Simulation summary

formula; case; theory; remark; quadrupole coupling C_Q of ¹⁷O [MHz]; field-gradient asymmetry η
InGaZnO4 in a low-density amorphous state at 5.24 g/cm³; "O atom (of a hydroxyl; neighbours Zn at 2.03 Å (which has 4 O), Zn at 2.08 Å (4 O), Zn at 2.10 Å (4 O); H at 0.966 Å; 0.97 Å from the defect) at interstitial H (charge +1; as a hydroxyl; nearest metals Zn at 2.7 Å, Zn at 2.7 Å, Zn at 2.7 Å, Zn at 3.5 Å and In at 3.8 Å)"; r²SCAN; "such values missed their lab check; a learned potential made the glass"; -6.36; 0.19